First-principles data

* (11-1) Ag$_{2}$GeTe$_{3}$ surface (Cc), a half layer of Ag termination above Ag and Te, from the bulk band edges: HSE06 ionization potential (IP) 5.57 eV
* alpha-SnS (Pnma), (011) surface, ending in S over Sn, from the bulk band edges: r2SCAN+rVV10 ionization potential (IP) 4.91 eV; vs experimental value: SnS (Pnma): ionisation energy 4.71 eV (single crystal, 300 K, XPS)
* (-111) Cs$_{4}$MnAs$_{2}$S$_{8}$ surface (P-1), S termination above 2 Cs, from the bulk band edges: r2SCAN+rVV10 ionization potential (IP) 4.36 eV
* CaCoTe2O8 (Cmmm), (111) surface, ending in half a plane of CoO2 over O, from the bulk band edges: r2SCAN+U ionization potential (IP) 7.20 eV
* LaYO$_{2}$(O$_{2}$) (Cm), (010)-oriented surface, LaYO2(O2) termination above LaYO2(O2), from the bulk band edges: r²SCAN ionization potential (IP) 4.70 eV
* KTlO (C2/m), (001) surface, ending in K over O, from the bulk band edges: HSE06 ionization potential (IP) 2.87 eV
* C12H8Cl2CoN4S2 (P-1), (100) surface, ending in half a plane of H over CH (out of C2HS), Cl, half a plane of C, CS, H, C, N, HN, C, C, Co, C, C, HN, N, C, H, H, CS, Cl, 2 C, Cl, H, C, C2HS, 2 C, N, 2 H and CHN, from the bulk band edges: r2SCAN+rVV10 ionization potential (IP) 4.93 eV
* (100) SrAgTeF surface (P4/nmm), SrAgTeF termination above SrAgTeF, from the bulk band edges: HSE06 ionization potential (IP) 4.33 eV
* ScIn(BO3)2 (R-3), (10-14) surface, ending in 2 O over ScInB2O2, from the bulk band edges: HSE06 ionization potential (IP) 8.39 eV
* (001) scandium chromite surface (Pnma), O termination above 2 O and Sc, from the bulk band edges: HSE06 ionization potential (IP) 6.03 eV
* pavonite (AgBi$_{3}$S$_{5}$), (001)-oriented surface, a half layer of Ag termination above S, from the bulk band edges: r²SCAN ionization potential (IP) 4.94 eV
* (010) triclinic CaGe$_{2}$O$_{5}$ surface, O termination above CaGeO, from the bulk band edges: HSE06 ionization potential (IP) 7.84 eV
* (100) Bi$_{4}$CoAl$_{7}$O$_{18}$ surface (P2), Bi termination above AlO$_{4}$, from the bulk band edges: HSE06 ionization potential (IP) 5.62 eV
* (010) La$_{2}$HfVN$_{5}$ surface (Cmc2$_{1}$), N termination above N, from the bulk band edges: HSE06 ionization potential (IP) 5.92 eV
* (10-3) BaY$_{2}$Si$_{2}$O$_{7}$F$_{2}$ surface (P-1), a half layer of O termination above a half layer of O and F, from the bulk band edges: HSE06 ionization potential (IP) 8.13 eV
* KDy(CO3)2 (C2/c), (11-1) surface, ending in O (out of CO2) over CO (out of CO2) and K, from the bulk band edges: HSE06 (remark: 4f levels left out) ionization potential (IP) 7.72 eV